Task: estimate the PBEsol result for the (0001) facet of D019 Co3Mo (No. 194) (film thickness 6.0 Å).
Answer: magnetic moment per atom 0.42 μB per atom

Q: What does r2SCAN give for a Ru_{Rh} center in RhPtGe2 (rhodium platinum germanide) (No. 31) (substituted fraction x = 1/8)?
A: The substitution energy is 0.68 eV.

Q: What does r2SCAN+rVV10 give for the (100) facet of GePb4Te5 (No. 79) (film thickness 15.0 Å)?
A: The specific surface energy is 0.37 J/m2.

Q: What does r2SCAN+rVV10 give for the (11-20) facet of Sc4Cu2ZnAl intermetallic (No. 166) (film thickness 11.6 Å)?
A: The specific surface energy is 1.57 J/m2.

Q: What does r2SCAN give for CdHgSeTe4Zn3 (No. 6) (remark: doubtful: it includes the strain energy of another functional's geometry)?
A: The mixing enthalpy with respect to R3m Cd4HgSeTe4 and R3m Zn4HgSeTe4 is 14.39 meV atom⁻¹.

Q: What does SOGGA give for an Ag_{Zn} center in Sc4Co3Zn intermetallic (No. 123) (substituted fraction x = 1/4) (remark: doubtful: it includes the strain energy of another functional's geometry)?
A: The substitution energy is 0.00 eV.

Task: estimate the r2SCAN+rVV10 result for the (010) facet of CoPS (cobalt phosphosulphide) (No. 14) (film thickness 8.0 Å).
Answer: valence band maximum below the vacuum level 5.05 eV

Task: estimate the v2-sregTM result for AlBInSb3 (No. 44).
Answer: average DOS within approximately ±0.4 eV of the Fermi level 0.095 states/eV per atom

Task: estimate the AM05 result for the (10-10) facet of LaAu2In intermetallic (No. 194) (film thickness 12.5 Å) (remark: doubtful: it includes the strain energy of another functional's geometry).
Answer: specific surface energy 1.28 J/m2

Q: What does PET-OMAD-S (machine-learned potential) give for LaRhAgGa2 intermetallic (No. 129) (remark: without LO-TO splitting)?
A: The top zone-centre optical mode is 237 cm⁻¹.

Q: What does r2SCAN give for a neutral Mg vacancy (site 2 of 2) in MgCrO4 (C2/m) (24-atom cell)?
A: The calculated electronic gap between occupied and empty levels is 0.158 eV.

Q: What does HSE12s give for the (100) surface of Y2Ni2Ga (Immm) (8.3 Å film) (remark: doubtful: it includes the strain energy of another functional's geometry)?
A: The specific surface energy is 1.41 J/m2.